First-principles data

[transition-state theory on rev-vdW-DF2//r2SCAN+rVV10] bare Pt(111), bis(cyclopentadienyl)ruthenium adsorbed, 1.07 nm² cell, gas at 10 Pa (remark: this method missed its lab check on desorption; crowded by its periodic images; its electronic state is in doubt; the adsorbed molecule has a nearly broken bond): log10 of the equilibrium fractional coverage by the intact molecule at 250 °C, ignoring reactions = 0.0
[transition-state theory on r2SCAN+rVV10] amorphous SiO₂ with 4.1 OH/nm², bis(ethylcyclopentadienyl)ruthenium adsorbed on a full inhibitor layer of CF3COOH (bound by CF3COOH + OH* → C2O2F3* + H2O; 3.4 per nm²), less one molecule per cell,, 1.45 nm² slab cell, gas phase at 10 Pa (remark: not checked against measurements; one patch of a glass that a learned potential made; the slab has a lower form; with estimated vibrations): log10 of the equilibrium fractional coverage by the intact molecule at 250 °C, ignoring reactions = -7.0
[transition-state theory on optB88-vdW//r2SCAN+rVV10] bare tungsten(110), bis(diethylamino)silane adsorbed on a full inhibitor layer of (dimethylamino)trimethylsilane (bound by SiMe3(NMe2) → SiC5H14N* + ½ H2; 2.0 per nm²), less one molecule per cell,, 1.48 nm² slab cell, gas phase at 10 Pa (remark: not checked against measurements; with estimated vibrations): log10 of the equilibrium fractional coverage by the intact molecule at 250 °C, ignoring reactions = 0.0
[transition-state theory on r2SCAN+rVV10] amorphous Si₃N₄ with 4.3×10¹⁴ cm⁻² NH₂ and 4.3×10¹⁴ cm⁻² NH, bis(ethylcyclopentadienyl)ruthenium adsorbed on a full inhibitor layer of 1,2,4-triazole (bound by triazole + NH2* → C2H2N3* + NH3; 3.4 per nm²), 1.16 nm² slab cell, gas phase at 10 Pa (remark: not checked against measurements; one patch of a glass that a learned potential made; the slab has a lower form; with estimated vibrations): log10 of the equilibrium fractional coverage by the intact molecule at 250 °C, ignoring reactions = -6.7
[transition-state theory on ωB97M-V//r2SCAN+rVV10] hydroxylated monoclinic ZrO2(-111), with 4.5 bridging OH per nm², H2 adsorbed on a full inhibitor layer of acetic acid (bound by AcOH + OH* → C2H3O2* + H2O; 4.5 per nm²), 1.33 nm² cell, gas at 10 Pa (remark: r2SCAN+rVV10 missed its lab check on layers' densities and losses): log10 of the equilibrium fractional coverage by the intact molecule at 250 °C, ignoring reactions = -7.3
[transition-state theory on r2SCAN+rVV10] amorphous Ta₂O₅ with 4.7 OH/nm², bis(ethylcyclopentadienyl)ruthenium adsorbed on a full inhibitor layer of ethanol (bound by EtOH + OH* → C2H5O* + H2O; 4.7 per nm²), 1.27 nm² slab cell, gas phase at 10 Pa (remark: not checked against measurements; one patch of a glass that a learned potential made; the slab has a lower form; with estimated vibrations): log10 of the equilibrium fractional coverage by the intact molecule at 250 °C, ignoring reactions = -9.1
[transition-state theory on optB88-vdW//r2SCAN+rVV10] bare molybdenum(110), tricarbonyl(cycloheptatriene)molybdenum adsorbed on a full inhibitor layer of ethanol (bound by EtOH → C2H5O* + ½ H2; 5.9 per nm²), 1.54 nm² slab cell, gas phase at 10 Pa (remark: not checked against measurements; it binds more strongly between the inhibitors; with estimated vibrations): log10 of the equilibrium fractional coverage by the intact molecule at 250 °C, ignoring reactions = -7.7
[transition-state theory on HSE06-D3(BJ)//r2SCAN+rVV10] amorphous Al₂O₃ with 7.2 OH/nm², imidazole adsorbed, 1.11 nm² slab cell, gas phase at 10 Pa (remark: not checked against measurements; one patch of a glass that a learned potential made; the slab has a lower form): log10 of the equilibrium fractional coverage by the intact molecule at 250 °C, ignoring reactions = -0.1
[transition-state theory on rev-vdW-DF2//r2SCAN+rVV10] amorphous HfO₂ with 6.7 OH/nm², bis(cyclopentadienyl)dimethylhafnium adsorbed on a full inhibitor layer of (dimethylamino)trimethylsilane (bound by SiMe3(NMe2) + H* → SiC3H9* + C2H7N; 2.5 per nm²), 1.19 nm² slab cell, gas phase at 10 Pa (remark: not checked against measurements; one patch of a glass that a learned potential made; with estimated vibrations): log10 of the equilibrium fractional coverage by the intact molecule at 250 °C, ignoring reactions = -8.5
[transition-state theory on r2SCAN+rVV10] amorphous TiO₂ with 4.1 OH/nm², tetrakis(dimethylamido)hafnium adsorbed on a full inhibitor layer of trimethoxy(propyl)silane (bound by Si(nPr)(OMe)3 + H* → SiC5H13O2* + CH4O; 2.0 per nm²), less one molecule per cell,, 1.46 nm² slab cell, gas phase at 10 Pa (remark: not checked against measurements; one patch of a glass that a learned potential made; with estimated vibrations): log10 of the equilibrium fractional coverage by the intact molecule at 250 °C, ignoring reactions = -7.3
[transition-state theory on r2SCAN+rVV10] bare Ru(0001), tricarbonyl(trimethylenemethane)ruthenium adsorbed on a full inhibitor layer of methanethiol (bound by MeSH → CH3S* + ½ H2; 6.3 per nm²), less one molecule per cell,, 1.57 nm² cell, gas at 10 Pa (remark: not checked against measurements; with estimated vibrations): log10 of the equilibrium fractional coverage by the intact molecule at 250 °C, ignoring reactions = -8.5
[transition-state theory on rev-vdW-DF2//r2SCAN+rVV10] bare copper(111), (cyclopentadienyl)tris(dimethylamido)hafnium adsorbed on a full inhibitor layer of butylphosphonic acid (bound by BuPO3H2 → PC4H10O3* + ½ H2; 5.4 per nm²), less one molecule per cell,, 1.48 nm² slab cell, gas phase at 10 Pa (remark: not checked against measurements; the reference layer relaxed to a lower form; with estimated vibrations): log10 of the equilibrium fractional coverage by the intact molecule at 250 °C, ignoring reactions = -11.4